Compound & Space group & Theory & Remark & Formation energy from the elements [eV atom⁻¹] \\
\hline
rhombohedral HgZn3S2Te2 & R3m & vdW-DF3-opt1 & - & -0.44 \\
orthorhombic SnPbSi & Imm2 & DFT-LDA & - & 0.24 \\
Rh7Co & Fm-3m & hybrid DFT (HSE06) & not the ground state & -0.10 \\
tetragonal CaNiN & P4_2/mmc & r²SCAN+rVV10 & - & -0.79 \\
KInGe & P-6m2 & PBEsol+D3(BJ) & - & -0.13 \\
tetragonal Zr5TaSi4 & P4/m & DFT (r2SCAN) & - & -0.90 \\
orthorhombic TaMoIrPt & Pmmm & hybrid DFT (HSE06) & doubtful: it includes the strain energy of another functional's geometry & -0.62 \\
tetragonal HfPt2Cu & I4/mmm & PET-OMAD-S (machine-learned potential) & - & -0.88 \\
triclinic YAl2ScO6 & P1 & optB88-vdW & doubtful: it includes the strain energy of another functional's geometry & -3.47 \\
cubic Ca6SnPbNF & F-43m & mBEEF & - & -1.32 \\
trigonal HfV2SiC4 & P3m1 & RPA@r²SCAN & - & 0.07 \\
CaTi2Ga4 & I4/mmm & vdW-DF3-opt2 & - & -0.47 \\